A vacant aluminum site (Va(Al)) in orthorhombic AlCu3 (Pmmn) (a < b setting) was studied in r2SCAN + transition-state theory with r2SCAN vibrations (remark: this method missed its lab check on diffusion in compounds; its lowest form is Cu vacancy plus Cu on Al's site), where its log₁₀ of the defect's own diffusivity parallel to b (cm²/s, not multiplied by defect concentration) at 300 °C equals -12.3.
the ruthenium vacancy on the Al/Ru-terminated (112) face of Ru2Al3 in the Os2Al3 structure (bulk-terminated, minimum-surface-energy termination) was studied in r2SCAN + transition-state theory with r2SCAN vibrations (remark: this method missed its lab check on pure metals' adatoms; a lower path may exist; uses lower magnetic states in which it wasn't relaxed; this ideal face wouldn't be stable in equilibrium), where its log₁₀(D⊥ / cm² s⁻¹) of the defect at 300 °C, perpendicular to [-110] equals -33.7.
Al on Mo's site paired with one Mo vacancy in Al5Mo (R-3c) was studied in PBEsol + transition-state theory with r2SCAN vibrations (remark: the same calculation in r2SCAN missed its lab check on diffusion in compounds), where its lg D of the migrating defect in the [001] direction (c axis), D in cm² s⁻¹, 300 °C equals -37.9.
Within RPBE + transition-state theory with r2SCAN vibrations, the Si vacancy on Lu/Si-terminated CrB-type LuSi(001) (ideal cut) (remark: the same calculation in r2SCAN missed its lab check on pure metals' adatoms; this ideal face wouldn't be stable in equilibrium) is found to have a log10[Dd (cm²/s)] along [100] at T = 300 °C of -11.9, a log10(δD_s / cm³ s⁻¹) at 100 °C along [100], stoichiometric crystal of -38.0, a log10(δD_s / cm³ s⁻¹) at 300 °C along [100], stoichiometric crystal of -28.2 and a log10(δD_s / cm³ s⁻¹) at 400 °C along [100], stoichiometric crystal of -25.4.
the Al adatom on the Al termination of C2/m-CuAl(11-1) (surface atoms displaced to the most stable 1×1 structure found, β = 125° setting) was studied in PBEsol + transition-state theory with r2SCAN vibrations (remark: the same calculation in r2SCAN missed its lab check on pure metals' adatoms; its lowest form is Al vacancy plus 2 × Al adatom; a lower form of the defect may exist; this form of the face wouldn't be stable in equilibrium; the path runs obliquely to this direction), where its log₁₀(D⊥ / cm² s⁻¹) of the defect at 300 °C, perpendicular to [1-10] equals -7.4.
the Al adatom on Al/Nb-terminated D022 Al3Nb(112) (ideal, unreconstructed surface) was studied in PBEsol + transition-state theory with r2SCAN vibrations (remark: the same calculation in r2SCAN missed its lab check on pure metals' adatoms; uses lower magnetic states in which it wasn't relaxed), where its log₁₀(D⊥ / cm² s⁻¹) of the defect at 300 °C, perpendicular to [11-1] equals -5.1, its base-10 logarithm of the surface mass-transport coefficient δD in cm³ s⁻¹ across [11-1] at 100 °C, stoichiometric material equals -24.6, its base-10 logarithm of the surface mass-transport coefficient δD in cm³ s⁻¹ across [11-1] at 300 °C, stoichiometric material equals -19.4 and its base-10 logarithm of the surface mass-transport coefficient δD in cm³ s⁻¹ across [11-1] at 400 °C, stoichiometric material equals -18.0.
Within r2SCAN + transition-state theory with r2SCAN vibrations, Si_Y-V_Y pair in orthorhombic YSi (Cmcm) (remark: this method missed its lab check on diffusion in compounds; a lower path may exist) is found to have a lg D of the migrating defect in the [100] direction (a axis), D in cm² s⁻¹, 300 °C of -16.1.
Within RPBE + transition-state theory with an assumed prefactor, the Sc adatom on Al/Sc-terminated C15 Al2Sc(110) (bulk-terminated, minimum-surface-energy termination) (remark: the same calculation in r2SCAN missed its lab check on pure metals' adatoms; its lowest form is Sc on Al's site plus Al adatom; no saddle was resolved above the path's highest minimum; the saddle point is unconfirmed; uses lower magnetic states in which it wasn't relaxed; this ideal face wouldn't be stable in equilibrium) is found to have a log10[Dd (cm²/s)] along [-110] at T = 300 °C of -16.7, a log10(δD_s / cm³ s⁻¹) at 100 °C along [-110], stoichiometric crystal of -39.4, a log10(δD_s / cm³ s⁻¹) at 300 °C along [-110], stoichiometric crystal of -28.8 and a log10(δD_s / cm³ s⁻¹) at 400 °C along [-110], stoichiometric crystal of -25.8.
Within RPBE + transition-state theory with r2SCAN vibrations, Si_Ti-V_Ti pair in hexagonal Ti5Si3 (P6_3/mcm) (remark: the same calculation in r2SCAN missed its lab check on diffusion in compounds; a lower path may exist; uses lower magnetic states in which it wasn't relaxed) is found to have a log10 D_defect (cm²/s) at 300 °C, in-plane (⊥ c) of -24.4.
Paired Rh and Si vacancies in cubic RhSi (P2_13) was studied in r2SCAN + transition-state theory with r2SCAN vibrations (remark: this method missed its lab check on diffusion in compounds; a lower path may exist), where its lg D of the migrating defect, D in cm² s⁻¹, 300 °C equals -14.3.
Mo_Al-V_Al pair in monoclinic Mo3Al8 (C2/m) (cell_angle_beta 101) was studied in RPBE + transition-state theory with r2SCAN vibrations (remark: the same calculation in r2SCAN missed its lab check on diffusion in compounds; a lower path may exist), where its log₁₀ of the defect's own diffusivity parallel to b (cm²/s, not multiplied by defect concentration) at 300 °C equals -16.7.
Within PBEsol + transition-state theory with r2SCAN vibrations, a native aluminum interstitial (Al(i)) in hexagonal YAl3 (P6_3/mmc) (remark: the same calculation in r2SCAN missed its lab check on diffusion in compounds) is found to have a log10 D_defect (cm²/s) at 300 °C, in-plane (⊥ c) of -2.5.
a single Lu vacancy at the Lu-terminated (100) surface of C15 Al2Lu (bulk-terminated, minimum-surface-energy termination) was studied in r2SCAN + transition-state theory with r2SCAN vibrations (remark: this method missed its lab check on pure metals' adatoms; a lower path may exist; uses lower magnetic states in which it wasn't relaxed; this ideal face wouldn't be stable in equilibrium), where its common logarithm of the diffusion constant of an individual defect in cm² s⁻¹ at 300 °C along the slower of two perpendicular surface axes equals -26.5.
the Al adatom on Al-terminated θ-CuAl2(110) (lowest-energy displacement pattern found for the top atoms in the termination's own unit cell) was studied in r2SCAN + transition-state theory with r2SCAN vibrations (remark: this method missed its lab check on pure metals' adatoms), where its log10[Dd (cm²/s)] along [1-11] at T = 300 °C equals -8.8, its log10(δD_s / cm³ s⁻¹) at 100 °C along [1-11], stoichiometric crystal equals -24.9, its log10(δD_s / cm³ s⁻¹) at 300 °C along [1-11], stoichiometric crystal equals -20.2 and its log10(δD_s / cm³ s⁻¹) at 400 °C along [1-11], stoichiometric crystal equals -18.8.
Within r2SCAN + transition-state theory with r2SCAN vibrations, adsorbed atomic Lu on Al/Lu-terminated Al3Lu(111) (L1_2 structure) (ideal, unreconstructed surface) (remark: this method missed its lab check on pure metals' adatoms; this ideal face wouldn't be stable in equilibrium) is found to have a common logarithm of the diffusion coefficient of the individual defect in cm²/s at 300 °C of -6.6, a log10 of the surface mass-transport diffusivity δD (cm³/s) at 100 °C, stoichiometric crystal of -36.3, a log10 of the surface mass-transport diffusivity δD (cm³/s) at 300 °C, stoichiometric crystal of -27.0 and a log10 of the surface mass-transport diffusivity δD (cm³/s) at 400 °C, stoichiometric crystal of -24.4.
Within RPBE + transition-state theory with r2SCAN vibrations, the Mo vacancy on Mo/Si-terminated A15 Mo3Si(100) (bulk-terminated, minimum-surface-energy termination) (remark: the same calculation in r2SCAN missed its lab check on pure metals' adatoms) is found to have a common logarithm of the diffusion constant of an individual defect in cm² s⁻¹ at 300 °C along the slower of two perpendicular surface axes of -25.8, a log10 of the surface mass-transport diffusivity δD (cm³/s) at 100 °C along the slower of two perpendicular surface axes of the stoichiometric crystal of -56.0, a log10 of the surface mass-transport diffusivity δD (cm³/s) at 300 °C along the slower of two perpendicular surface axes of the stoichiometric crystal of -39.4 and a log10 of the surface mass-transport diffusivity δD (cm³/s) at 400 °C along the slower of two perpendicular surface axes of the stoichiometric crystal of -34.8.
Within RPBE + transition-state theory with r2SCAN vibrations, the Si vacancy on Ni/Si-terminated fluorite NiSi2(331) (ideal cut, lowest-energy termination) (remark: the same calculation in r2SCAN missed its lab check on pure metals' adatoms; this ideal face wouldn't be stable in equilibrium) is found to have a log₁₀(D⊥ / cm² s⁻¹) of the defect at 300 °C, perpendicular to [-110] of -13.4.
a single Ca vacancy at the Ca-terminated (111) surface of C15 Al2Ca (lowest-energy displacement pattern found for the top atoms in the termination's own unit cell) was studied in RPBE + transition-state theory with r2SCAN vibrations (remark: the same calculation in r2SCAN missed its lab check on pure metals' adatoms; this form of the face wouldn't be stable in equilibrium), where its common logarithm of the diffusion coefficient of the individual defect in cm²/s at 300 °C equals -6.1.
Ir-Si divacancy in IrSi (Pnma) was studied in PBEsol + transition-state theory with r2SCAN vibrations (remark: the same calculation in r2SCAN missed its lab check on diffusion in compounds; the perfect crystal would probably distort at 0 K; a lower path may exist; the crystal distorts easily, so it may depend on the cell), where its lg D of the migrating defect in the [001] direction (c axis), D in cm² s⁻¹, 300 °C equals -16.5.
Li_Al-V_Al pair in cubic LiAl3 (Pm-3m) was studied in r2SCAN + transition-state theory with r2SCAN vibrations (remark: this method missed its lab check on diffusion in compounds), where its lg D of the migrating defect, D in cm² s⁻¹, 300 °C equals -8.7.
the Ta adatom on Si-terminated C40 TaSi2(10-10) (top atoms shifted to the lowest form found in the cut's own cell) was studied in PBEsol + transition-state theory with r2SCAN vibrations (remark: the same calculation in r2SCAN missed its lab check on pure metals' adatoms; its lowest form is Ta on Si's site plus Si adatom; a lower path may exist; this form of the face wouldn't be stable in equilibrium), where its log₁₀(D⊥ / cm² s⁻¹) of the defect at 300 °C, perpendicular to [010] equals -21.0, its base-10 logarithm of the surface mass-transport coefficient δD in cm³ s⁻¹ across [010] at 100 °C, stoichiometric material equals -59.9, its base-10 logarithm of the surface mass-transport coefficient δD in cm³ s⁻¹ across [010] at 300 °C, stoichiometric material equals -42.2 and its base-10 logarithm of the surface mass-transport coefficient δD in cm³ s⁻¹ across [010] at 400 °C, stoichiometric material equals -37.3.
Ni on Si's site paired with one Si vacancy in NiSi (Pnma) was studied in RPBE + transition-state theory with r2SCAN vibrations (remark: the same calculation in r2SCAN missed its lab check on diffusion in compounds; its lowest form is Ni vacancy plus 2 × Ni on Si's site), where its log₁₀ of the defect's own diffusivity parallel to b (cm²/s, not multiplied by defect concentration) at 300 °C equals -9.0.
a vacant Al site on the Al/Ni-terminated (110) facet of NiAl (structure type CsCl) (ideal, unreconstructed surface) was studied in r2SCAN + transition-state theory with r2SCAN vibrations (remark: this method missed its lab check on pure metals' adatoms), where its log₁₀(D⊥ / cm² s⁻¹) of the defect at 300 °C, perpendicular to [001] equals -17.6, its base-10 logarithm of the surface mass-transport coefficient δD in cm³ s⁻¹ across [001] at 100 °C, stoichiometric material equals -56.9, its base-10 logarithm of the surface mass-transport coefficient δD in cm³ s⁻¹ across [001] at 300 °C, stoichiometric material equals -40.2 and its base-10 logarithm of the surface mass-transport coefficient δD in cm³ s⁻¹ across [001] at 400 °C, stoichiometric material equals -35.6.
Within r2SCAN + transition-state theory with r2SCAN vibrations, a single Ir adatom on the fcc Ir (311) surface (ideal, unreconstructed surface) (remark: this method missed its lab check; uses lower magnetic states in which it wasn't relaxed) is found to have a log10[Dd (cm²/s)] along [0-11] at T = 300 °C of -11.4, a log10 of the surface mass-transport diffusivity δD (cm³/s) at 100 °C along [0-11] of -31.1, a log10 of the surface mass-transport diffusivity δD (cm³/s) at 300 °C along [0-11] of -23.9 and a log10 of the surface mass-transport diffusivity δD (cm³/s) at 400 °C along [0-11] of -21.9.